Simulation summary

According to DFT (r2SCAN), rhombohedral Zr4MnS8 [R-3m, rhombohedral] has a NN Zr–S separation of 2.56 Å and a NN Mn–S separation of 2.59 Å.
At the r2SCAN+rVV10 level, monoclinic PaAsS4 [C2, monoclinic] shows a formation energy of -1.03 eV/atom.